compound  space group  system  experimental value  theory  result
CsLiMgBr4  P63  -  -  DFT (r2SCAN)  density ρ 3.05 g cm⁻³; E_coh per atom 3.13 eV per atom
Ti4O3N2  Pmmm  -  -  DFT (r2SCAN)  density ρ 4.96 g cm⁻³; energy above the convex hull of competing phases 6 meV per atom; E_coh per atom 6.71 eV per atom; electronic density of states at the Fermi level N(EF) 0.35 per eV per atom
CuNiO2  C2/m  -  -  r2SCAN+U  density ρ 6.65 g cm⁻³; energy above the convex hull of competing phases 31 meV per atom
Sn2MgCa3  Immm  spin-unpolarized  -  DFT (r2SCAN)  density ρ 3.52 g cm⁻³; E_coh per atom 2.98 eV per atom; electronic density of states at the Fermi level N(EF) 0.508 per eV per atom
VO  C2/m  -  VO (Fm-3m): cohesive energy = 1195 kJ/mol (heats of formation); VO (rock-salt, Fm-3m): density = 5.758 g/cm³ (287 K)  DFT (r2SCAN)  density ρ 5.46 g cm⁻³; energy above the convex hull of competing phases 31 meV per atom; E_coh per atom 5.99 eV per atom; electronic density of states at the Fermi level N(EF) 0.68 per eV per atom
Mn3Ti2Sb  P-3m1  -  -  DFT (r2SCAN)  density ρ 6.85 g cm⁻³; E_coh per atom 3.81 eV per atom; electronic density of states at the Fermi level N(EF) 0.679 per eV per atom
RuNiBa2Te6  P-1  -  -  DFT (r2SCAN)  density ρ 6.18 g cm⁻³; energy above the convex hull of competing phases 73 meV per atom; E_coh per atom 3.83 eV per atom; electronic density of states at the Fermi level N(EF) 0.29 per eV per atom
CrBiGeO5  P21/c  -  -  r2SCAN+U+rVV10  density ρ 7.38 g cm⁻³; energy above the convex hull of competing phases 6 meV per atom
Cd9Sb4As2  C2/m  -  -  HSE06+D3  density ρ 7.11 g cm⁻³
cubic lanthana  Ia-3  -  density = 5.898 g/cm³ (cubic); La2O3 (P-3m1): cohesive energy = 7.052 eV per atom (heats of formation)  DFT (r2SCAN)  density ρ 5.88 g cm⁻³; energy above the convex hull of competing phases -443 meV per atom; E_coh per atom 6.96 eV per atom
NbCo2BaN3  Pmc21  -  -  DFT (r2SCAN)  density ρ 6.67 g cm⁻³; energy above the convex hull of competing phases 110 meV per atom; E_coh per atom 5.26 eV per atom; electronic density of states at the Fermi level N(EF) 0.18 per eV per atom
ScRuN  P4/mmm  -  -  DFT (r2SCAN)  density ρ 7.20 g cm⁻³; energy above the convex hull of competing phases 232 meV per atom; E_coh per atom 6.26 eV per atom; electronic density of states at the Fermi level N(EF) 0.21 per eV per atom